First-principles data

compound  space group  system  method  δIS (Ru, rel. to Ru metal) [mm/s]  nuclear quadrupole coupling constant of ruthenium [mm/s]  Vzz(Ru) [×10²¹ V/m²]  ηQ(Ru)
RuH2Cl6  C2/c  99Ru Mössbauer spectrum  r2SCAN+rVV10  -0.39  1.15  14.8  0.30
orthorhombic V2Co3Ru  Cmmm  99Ru Mössbauer parameters  r2SCAN meta-GGA  0.14  0.07  0.88  0.57
ScRuSi  Pnma  99Ru Mössbauer spectrum  r2SCAN meta-GGA  -0.17  0.31  4.04  0.31
Y2Ru2Sn  C2/c  99Ru Mössbauer spectrum  r2SCAN meta-GGA  0.03  0.09  1.16  0.95
La2Ru3Si  R-3m  99Ru Mössbauer spectrum  r2SCAN meta-GGA  -0.21  -0.81  -10.4  0.77
Pu2RuAg  P4/mmm  99Ru Mössbauer spectrum  r2SCAN meta-GGA  0.07  0.35  4.53  0.00
CrCoRuGa  F-43m  99Ru Mössbauer spectrum  r2SCAN meta-GGA  -0.21  -0.08  -1.06  0.00
tetragonal PaRu2Au  P4/mmm  99Ru Mössbauer parameters  r2SCAN meta-GGA  -0.31  -0.54  -6.98  0.10